Simulation summary

GeSc2Se2S2 [Imm2, no. 44] was studied in GGA-PBE (remark: doubtful), where its hole mass (harmonic mean over directions) equals 0.557 m_e. Within optB88-vdW, AgRbB2F8 [Amm2, no. 38] (remark: doubtful) is found to have a hole mass (harmonic mean over directions) of 5.722 m_e. Within LDA, a sheet of SnBiSbTe4 [R3m] (2 layers) is found to have a hole mass (harmonic mean over directions) of 0.308 m_e. Within GGA-PBEsol, SnTiMgO5 [Cmc21, no. 36] (remark: doubtful) is found to have a hole mass (harmonic mean over directions) of 1.681 m_e.